DFT results

At the MACE-MPA-0 (machine-learned potential) level, HfVN2 (Pmmn) shows a shear modulus (Hill average) of 114.4 GPa, a Young's modulus (Hill average) of 294.7 GPa, a Poisson's ratio (Hill average) of 0.288, a longitudinal speed of sound in a polycrystal of 6.072 km/s, a transverse speed of sound in a polycrystal of 3.312 km/s and an elastic Debye temperature of 506.3 K.
At the GGA-PBEsol level, Cu2MnSiTe4 (I-42m) (at 4 GPa) shows a density of states within about 0.2 eV of the Fermi level of 0.193 states/eV per atom, a spin polarisation near the Fermi level of -0.77 % and a largest spin moment on one atom of 3.905 μB.
At the GGA-PBEsol level, hcp Cu ((0001) plane strained biaxially by -2%) (remark: without LO-TO splitting) shows a highest zone-center phonon frequency of 255 cm-1.
According to LAK, CaPd2Si2 (I4/mmm) has a volume of 18 Å³/atom.
According to PET-OMAD-S (machine-learned potential), Pt2LaZn (P4/mmm) (remark: without LO-TO splitting) has a highest zone-center phonon frequency of 157 cm-1.
At the GGA-PBE level, Cd2SnMgO4 (Pmm2) shows a hole mass (harmonic mean over directions) of 2.676 m_e.
At the r²SCAN level, ordered Hg0.5Zn0.5S (P63mc) (+0.8% [11-20] uniaxial strain) (remark: without LO-TO splitting) shows a highest zone-center phonon frequency of 332 cm-1.
At the PBE+D3(BJ) level, Janus PtSSe (P3m1) (+0.8% biaxial strain in the (0001) plane) shows an energy relative to the unstrained cell of 1.569 meV/atom and a mean in-plane stress, positive in tension of 1.733 GPa.
At the GGA-PBEsol level, alpha-Ta2C ((0001) biaxial strain, ε_∥ = +2.4%, ε_⊥ = 0) shows a mean distance to the nearest neighbour of 2.208 Å, a shortest distance from C to its first shell of neighbours of 2.208 Å and a longest distance from C to its first shell of neighbours of 2.208 Å.
According to GGA-PBEsol, ordered Sc0.5In0.5N (P4/mmm) (+1% [110] uniaxial strain) has a lowest optical phonon at the zone centre (negative if imaginary) of 142.7 cm⁻¹.
According to GGA-PBEsol, YSc2AlN4 (I4/mmm) has a computed smallest direct gap of 0.288 eV.
At the GFN1-xTB (tight binding) level, W3AgS3 (P63/m) shows an elastic constant C44 of 16.01 GPa, a Poisson's ratio (Hill average) of 0.376, a longitudinal speed of sound in a polycrystal of 3.659 km/s, a transverse speed of sound in a polycrystal of 1.632 km/s and an elastic Debye temperature of 213.4 K.